| formula | system | method | remark | molecular adsorption energy (negative if bound) [eV] |
|---|---|---|---|---|
| bare tungsten(110) | (cyclopentadienyl)tris(dimethylamido)hafnium adsorbed on a full inhibitor layer of 1-hexyne (bound by BuCCH → C6H9* + ½ H2; 5.4 per nm²), slab cell with a surface area of 1.48 nm² | r²SCAN+rVV10 | not checked against measurements | -0.64 |
| α-cristobalite SiO2(101) with 4.9 NH2 per nm² | MoCl5 adsorbed, 1.63 nm² cell | r²SCAN+rVV10 | not checked against measurements; the slab has a lower form; the surface is metastable, as it has a lower form | -1.60 |
| non-crystalline HfO2 with 6.7 surface OH groups per square nanometer | bis(cyclopentadienyl)dimethylhafnium adsorbed on a full inhibitor layer of trimethoxy(propyl)silane (bound by Si(nPr)(OMe)3 + H* → SiC5H13O2* + CH4O; 2.5 per nm²), less one molecule per cell,, slab cell with a surface area of 1.19 nm² | r²SCAN+rVV10 | not checked against measurements; one patch of a glass that a learned potential made | -1.04 |
| bare Ru(0001) | HfCl4 adsorbed on a full inhibitor layer of CF3COOH (bound by CF3COOH → C2O2F3* + ½ H2; 6.3 per nm²), 1.57 nm² cell | rev-vdW-DF2//r²SCAN+rVV10 | not checked against measurements | -0.27 |
| bare copper(111) | phenylphosphonic acid adsorbed, slab cell with a surface area of 0.88 nm² | optB88-vdW//r²SCAN+rVV10 | not checked against measurements | -1.22 |
| non-crystalline Al2O3 with 7.2 surface OH groups per square nanometer | tetrakis(dimethylamido)molybdenum adsorbed, slab cell with a surface area of 1.11 nm² | r²SCAN+rVV10 | not checked against measurements; a lower, reacted state exists; a structure isn't fully relaxed; one patch of a glass that a learned potential made; the slab has a lower form | -1.50 |
| bare molybdenum(110) | Mo(CO)6 adsorbed on a full inhibitor layer of methanesulfonic acid (bound by MeSO3H → CH3SO3* + ½ H2; 5.9 per nm²), less one molecule per cell,, slab cell with a surface area of 1.54 nm² | r²SCAN+rVV10 | not checked against measurements; the reference layer relaxed to a lower form | -0.46 |
| bare TiN(100) | isopropoxodimethylaluminium adsorbed, 1.16 nm² cell | RPBE//r²SCAN+rVV10 | not checked against measurements | -0.72 |
| non-crystalline Si3N4 with 4.3 surface NH2 and 4.3 surface NH per square nanometer | H2O adsorbed on a full inhibitor layer of benzotriazole (bound by benzotriazole + NH2* → C6H4N3* + NH3; 3.4 per nm²), slab cell with a surface area of 1.16 nm² | ωB97M-V//r²SCAN+rVV10 | r2SCAN+rVV10 missed its lab check on layers' densities and losses; one patch of a glass that a learned potential made; the slab has a lower form | -0.60 |